α-Al2O3, interstitial Ti atom / HSE06 hybrid DFT (remark: a lower state may be missing; the guest may have taken a host atom's site; this method missed its lab check on levels) / zero-phonon energy for hole capture at a centre of charge +2 4.99 eV / reorganization energy for hole capture by the q = +2 defect 2.19 eV / emission peak energy for radiative hole capture in charge state +2 2.80 eV / 300 K emission peak width (FWHM) for capture of a VBM hole by the +2 charge state 0.96 eV
HfZrO4 (Cmmm), F on O's site, on the 4g site with 1 Hf + 2 Zr neighbours at a mean 2.10 Å / HSE06 hybrid DFT (remark: a lower state may be missing; a charge may not be stable; this method missed its lab check on levels) / zero-phonon energy for hole capture at a centre of charge 0 5.11 eV / reorganization energy for hole capture by the q = 0 defect 0.97 eV / mean energy of the phonons coupled to hole capture by a centre of charge 0 79 meV / lower limit on the Huang–Rhys factor for hole capture by a center of charge 0 12.3 / classical nonradiative hole-trapping barrier (defect charge 0 before capture) 4.44 eV / emission peak energy for radiative hole capture in charge state 0 4.14 eV